DFT results

According to HSE06-D3(BJ)//r²SCAN+rVV10, the reaction C2H5* + H* → C2H6(g) (recombinative desorption) at two top atoms that face each other across a trough (Al-C2H5 and N-H) on AlN(10-10) slab, otherwise clean (calculated in a cell of 1.23 square nanometers) (remark: its k-points omit Γ, so the gap may be too wide; the initial surface has a lower form) has a theoretical energy gap of the unreacted thin slab including surface states of 3.42 eV, a highest occupied level of the slab relative to the vacuum level before the reaction of -5.89 eV and an energy of the slab's lowest unoccupied state relative to the vacuum level before reaction of -2.47 eV.